First-principles data

Formula & Case & Functional & Longest Hf–O(aqua) distance [Å] \\
\hline
uncharged aqueous species [Hf(C$_{5}$H$_{7}$NO$_{4}$)(OH)$_{2}$(H$_{2}$O)$_{2}$] & distorted pentagonal bipyramidal, singlet, ligand bound by 1 amine N and 2 carboxyl O; ligand, in any protonation state: L-glutamate & B3LYP-D4/C-PCM with no outer waters & 2.370 \\